Calculated properties

formula	space group	system	functional	remark	result
Ir(111)-(2×2)-O (θ = 1/4, fcc sites)	-	surface O atom (bonded to Ir, and to Mo of the adsorbate; 0.9 Å above the adsorbate-free surface's top heavy atom) beside reacted MoOCl4 (split into Cl3MoO (on Ir and O) and Cl (on Ir)), coverage 0.98 × 10¹⁴ cm⁻²	PBEsol ΔSCF on r²SCAN+rVV10 geometries	its lab check passed, but had no case like this; other products may be lower	O 1s binding energy (referenced to the Fermi level, calibrated to one measured line) 530.53 eV
W2N	No. 141	Co dopant on a W site (Co_W)	RPBE on r²SCAN geometries	not checked against measurements; the host's order may not be its lowest	dissolution energy of Co with elemental bulk Co and W as reference states -0.18 eV
mono-F-terminated Ge(100)-(2×1) (one F bonded to each dimer atom)	-	etch step (*Ge)GeF3 + Br(g) → *Ge• + GeBrF3(g) (Br• breaking the last Ge-Ge back bond; once the site has reacted with 2 F2), 1.28 nm^2 surface supercell	HSE06-D3(BJ)//r²SCAN+rVV10 with a ωB97M-V cluster correction	not checked against measurements; other bonds change too	energy change on desorption of the gaseous product 0.67 eV
W diffusion along the Σ = 9 (114)[1-10] symmetric tilt boundary in body-centered cubic Mo	-	-	PBEsol	the same calculation in r2SCAN missed its lab check	E_segr vs the solute in its ground-state site in bulk Mo (<0 = bound) 0.00 eV